Simulation summary

Crystal & Symmetry & Method & Result \\
\hline
Al4N3P & Pm & HISS & longitudinal wave speed cL in a polycrystal 9.923 km/s; isotropic aggregate VS 5.665 km/s; θD^el 812.2 K \\
Cu3Zn & I4/mmm & DFT-LDA & calculated electronic band gap 0.0 eV \\